Computed values

Formula	Symmetry	Method	Reflectance (450 nm) [%]	Reflectance (550 nm) [%]	Reflectance (633 nm) [%]	Reflectance (650 nm) [%]
WRh2Zn2	Cmmm	DFT (r2SCAN)	65	63	64	64
ZrNi9Zn2	P4/mmm	DFT (r2SCAN)	54	64	68	69